## aqueous oxidation of the Si-Si bond of SiH3-SiH3 (a cluster model of silicon) by H2O2 with HCl, 3 further explicit waters, etchant at 1 mol/L, its parts already together, multistep oxidation
ωB97M-V/C-PCM//B3LYP-D4 results
remark: this method missed its lab check; the vibrations don't confirm a saddle
Gibbs energy barrier at 25 °C (largest rise from the reactants or any minimum reached first): 145.5 kJ/mol
log10 of the Eyring rate per bond in s⁻¹ (25 °C, 1 mol/L of preassociated etchant): -12.7

## attack of aqueous F⁻, accompanied by NH$_{4}$⁺, that breaks the Si–Si bond of the Si cluster model SiH$_{2}$F-SiH$_{3}$, 3 further explicit waters, etchant at 1 mol/L, its parts already together, an alternative to the lowest path found, associative path
DLPNO-CCSD(T)/CBS//B3LYP-D4 plus ωB97M-V/SMD solvation results
remark: this method missed its lab check; rough, as a constrained structure stands in for a saddle
Gibbs energy barrier at 25 °C (largest rise from the reactants or any minimum reached first): 75.0 kJ/mol

## aqueous In(OH)$_{2}$(H$_{2}$O)-AsH$_{2}$ + OH⁻ reaction (In–As cleavage, InAs cluster model), no further explicit waters, etchant at 1 mol/L, hydrolysis
LC-ωPBE-D3(BJ)/SMD//B3LYP-D4 results
remark: this method missed its lab check; the metal has fewer neighbors than in many solids, so may react far more easily than its film; the metal may hold too few waters; with so few waters the barrier may be far off; ωB97M-V's barriers on metals are below measured ones
Gibbs energy barrier at 25 °C (largest rise from the reactants or any minimum reached first): 103.4 kJ/mol
log10 of the Eyring rate per bond in s⁻¹ (25 °C, 1 mol/L of etchant): -5.3

## aqueous H$_{2}$O$_{2}$/F⁻ oxidation of the Si-H bond, with Si(SiH$_{3}$)$_{2}$(OH)-H as a cluster model of silicon, 3 further explicit waters, etchant at 1 mol/L, its parts already together, an alternative to the lowest path found, multistep oxidation
PBE0-D3(BJ)/SMD//B3LYP-D4 results
remark: this method missed its lab check
Gibbs energy barrier at 25 °C (largest rise from the reactants or any minimum reached first): 85.7 kJ/mol

## the aqueous cleavage of the Si-C bond of Si(OSiH3)(OH)2-CH3 (a cluster model of a low-k organosilicate) by H3PO4, 3 further explicit waters, etchant at 1 mol/L, direct path with no adduct
r2SCAN-D4/SMD//B3LYP-D4 results
remark: this method missed its lab check; a lower path may exist
Gibbs energy barrier at 25 °C (largest rise from the reactants or any minimum reached first): 164.6 kJ/mol
log10 of the Eyring rate per bond in s⁻¹ (25 °C, 1 mol/L of etchant): -16.0

## aqueous-phase reaction Si(CH$_{2}$NH$_{2}$)(OH)$_{2}$-OSiH$_{3}$ + F⁻ breaking the Si-O bond (cluster model of a low-k film or silane monolayer), 3 further explicit waters, etchant at 1 mol/L, an alternative to the lowest path found, associative path
ωB97M-V/SMD//B3LYP-D4 results
remark: this method missed its lab check
Gibbs energy barrier at 25 °C (largest rise from the reactants or any minimum reached first): 60.3 kJ/mol

## aqueous HfF$_{3}$-OHf(OH)$_{3}$ + OH⁻ reaction (Hf–O cleavage, HfO$_{2}$ cluster model), 3 further explicit waters, etchant at 1 mol/L, hydrolysis
r2SCAN-D4/SMD//B3LYP-D4 results
remark: this method missed its lab check; the metal has fewer neighbors than in many solids, so may react far more easily than its film; the metal may hold too few waters; ωB97M-V's barriers on metals are below measured ones; forms with a further bridge, which can be much lower, were left out
Gibbs energy barrier at 25 °C (largest rise from the reactants or any minimum reached first): 62.9 kJ/mol
log10 of the Eyring rate per bond in s⁻¹ (25 °C, 1 mol/L of etchant): 1.8

## the aqueous cleavage of the Ga-O bond of [Ga(OH)3-OSi(OH)3]⁻ (a cluster model of a silicate of Ga) by H3PO4, 3 further explicit waters, etchant at 1 mol/L, a path on which the metal first binds the new group
ωB97M-V/SMD//B3LYP-D4 results
remark: this method missed its lab check; the metal has fewer neighbors than in many solids, so may react far more easily than its film; the metal may hold too few waters; ωB97M-V's barriers on metals are below measured ones; forms with a further bridge, which can be much lower, were left out
Gibbs energy barrier at 25 °C (largest rise from the reactants or any minimum reached first): 36.5 kJ/mol
log10 of the Eyring rate per bond in s⁻¹ (25 °C, 1 mol/L of etchant): 6.4

## attack of aqueous F⁻, accompanied by NH$_{4}$⁺, that breaks the Si–Si bond of the Si cluster model SiF$_{3}$-SiH$_{3}$, 3 further explicit waters, etchant at 1 mol/L, its parts already together, associative path
DLPNO-CCSD(T)/CBS//B3LYP-D4 plus ωB97M-V/SMD solvation results
remark: this method missed its lab check
Gibbs energy barrier at 25 °C (largest rise from the reactants or any minimum reached first): 85.4 kJ/mol
log10 of the Eyring rate per bond in s⁻¹ (25 °C, 1 mol/L of preassociated etchant): -2.2

## H$_{3}$PO$_{4}$-assisted aqueous reaction of H2O with the ring cluster Si(NH$_{2}$)$_{2}$NH(SiH$_{2}$NH)$_{3}$ (a model of silicon nitride) that breaks the Si–N bond of Si(NH$_{2}$)$_{2}$-NH, 3 further explicit waters, etchant at 1 mol/L, an alternative to the lowest path found, associative path
PBE0-D3(BJ)/SMD//B3LYP-D4 results
remark: this method missed its lab check; ωB97M-V's Si-N barriers are far below those from measured etch rates
Gibbs energy barrier at 25 °C (largest rise from the reactants or any minimum reached first): 62.1 kJ/mol

## wet-etch step in which H$_{3}$PO$_{4}$ in water breaks the Ga-N bond of the GaN cluster model GaF$_{2}$(H$_{2}$O)-NHGa(OH)$_{2}$(H$_{2}$O), 3 further explicit waters, etchant at 1 mol/L, a path on which the metal first binds the new group
ωB97M-V/SMD//B3LYP-D4 results
remark: this method missed its lab check; the metal has fewer neighbors than in many solids, so may react far more easily than its film; the metal may hold too few waters; ωB97M-V's barriers on metals are below measured ones; forms with a further bridge, which can be much lower, were left out
Gibbs energy barrier at 25 °C (largest rise from the reactants or any minimum reached first): 70.4 kJ/mol
log10 of the Eyring rate per bond in s⁻¹ (25 °C, 1 mol/L of etchant): 0.5

## the aqueous cleavage of the Si-O bond of Si(OH)2F-OSiH3 (a cluster model of SiO2) by H3PO4, 4 further explicit waters, etchant at 1 mol/L, an alternative to the lowest path found, associative path
ωB97M-V/C-PCM//B3LYP-D4 results
remark: this method missed its lab check
Gibbs energy barrier at 25 °C (largest rise from the reactants or any minimum reached first): 70.1 kJ/mol

## acid hydrolysis of the Sc–O bond in the Sc$_{2}$O$_{3}$ cluster model Sc(OH)$_{2}$(H$_{2}$O)-OSc(OH)$_{2}$(H$_{2}$O) by aqueous H$_{3}$O⁺, 3 further explicit waters, etchant at 1 mol/L, hydrolysis
LC-ωPBE-D3(BJ)/SMD//B3LYP-D4 results
remark: this method missed its lab check; the metal has fewer neighbors than in many solids, so may react far more easily than its film; the metal may hold too few waters; ωB97M-V's barriers on metals are below measured ones; forms with a further bridge, which can be much lower, were left out
Gibbs energy barrier at 25 °C (largest rise from the reactants or any minimum reached first): 45.4 kJ/mol
log10 of the Eyring rate per bond in s⁻¹ (25 °C, 1 mol/L of etchant): 4.8

## the aqueous cleavage of the Si-Si bond of SiF3-SiH2CH3 (a cluster model of carbon-doped silicon) by water, 3 further explicit waters, in pure water, an alternative to the lowest path found, associative path
LC-ωPBE-D3(BJ)/SMD//B3LYP-D4 results
remark: this method missed its lab check; a structure keeps a stray imaginary mode
Gibbs energy barrier at 25 °C (largest rise from the reactants or any minimum reached first): 133.4 kJ/mol

## aqueous cleavage of the Sn-O bond of Sn(OH)3-OZn(OH)(H2O)2 (a cluster model of an oxide of In, Ga, Zn or Sn, such as IGZO or ITO) by H2O2 (keeping its O-O bond), 3 further explicit waters, etchant at 1 mol/L, a path on which the metal first binds the new group
r2SCAN-D4/SMD//B3LYP-D4 results
remark: this method missed its lab check; the metal has fewer neighbors than in many solids, so may react far more easily than its film; the metal may hold too few waters; ωB97M-V's barriers on metals are below measured ones; forms with a further bridge, which can be much lower, were left out
Gibbs energy barrier at 25 °C (largest rise from the reactants or any minimum reached first): 48.6 kJ/mol
log10 of the Eyring rate per bond in s⁻¹ (25 °C, 1 mol/L of etchant): 4.3

## wet-chemical scission of the tin silicate model compound SnF$_{3}$–OSi(OH)$_{3}$ at its Sn–O linkage by HF combined with H$_{3}$O⁺ in aqueous medium, 3 further explicit waters, etchant at 1 mol/L, its parts already together, a path on which the metal first binds the new group
r2SCAN-D4/SMD//B3LYP-D4 results
remark: this method missed its lab check; the metal has fewer neighbors than in many solids, so may react far more easily than its film; the metal may hold too few waters; ωB97M-V's barriers on metals are below measured ones; forms with a further bridge, which can be much lower, were left out
Gibbs energy barrier at 25 °C (largest rise from the reactants or any minimum reached first): 31.3 kJ/mol
log10 of the Eyring rate per bond in s⁻¹ (25 °C, 1 mol/L of preassociated etchant): 7.3